According to HSE06@PBE, a 2D slab of orthorhombic S3Sb2 in Pnma (2-layer slab) has a calculated E_g^dir of 1.906 eV. As measured, bulk S3Sb2 (Pnma) has a smallest direct gap of 1.72 eV (single crystal, optical absorption).
At the PBEsol+D3(BJ) level, the (110) surface plane of cubic GaN (6.3 Å thick film) shows a calculated E_g^dir of 1.911 eV. Experiment gives bulk GaN (zinc-blende, F-43m) a band gap of 3.27 eV (approximate value).